At the r2SCAN+rVV10 level, cubic ZnAl<sub>2</sub>O<sub>4</sub>(110) on top of cubic SrTiO<sub>3</sub>(110) shows an ideal work of separation (W<sub>sep</sub>) of 2.88 J/m^2, a minimum interfacial distance of 1.83 Å and an interface dipole potential of 1.33 eV.

According to r2SCAN+rVV10, NaCl-type KI(110) on top of tetragonal CuInSe<sub>2</sub>(110) has an ideal work of separation (W<sub>sep</sub>) of 0.275 J/m^2, a minimum interfacial distance of 2.96 Å and an interface dipole potential of -1.29 eV.